Calculations on carbon dioxide (Pbcn) with DFT-LDA (remark: doubtful: it includes the strain energy of another functional's geometry) yield a ΔE (vs. Pa-3 phase) of 14.91 meV per atom.